Calculated properties

According to hybrid DFT (HSE06), Mn2CrGeS6 (space group #146) has a DOS within ~0.4 eV of E_F of 0.172 states/eV per atom, a spin polarization P close to the Fermi level of 48.90 % and a highest spin magnetic moment among all atomic sites of 3.825 Bohr magnetons. At the HSE12 level, AlB2-type yttrium diboride(10-11) (6.8 Å thin film) (remark: doubtful: it includes the strain energy of another functional's geometry) shows a surface formation energy of 1.98 J m-2. At the HLE17 level, MnZrS3 (space group #11) shows a highest spin magnetic moment among all atomic sites of 4.433 Bohr magnetons. According to BLYP, a (010) film of Nb3MoRu2 (roughly 13 Å in thickness, a {110} face of the cubic parent, outermost ruthenium substituted with rhodium) has a DOS within ~0.2 eV of E_F of 0.773 states/eV per atom.